Crystal & Symmetry & Case & Functional & Density of states within about 0.2 eV of the Fermi level [states/eV per atom] \\
\hline
tetragonal Y-Zn-Al compound Y4ZnAl & P4/mmm, tetragonal & (110)-oriented surface, film 9.9 angstroms in thickness & DFT-PBEsol & 1.315 \\
monoclinic Ta-Au compound TaAu5 & C2/m, monoclinic & - & r²SCAN+rVV10 & 0.425 \\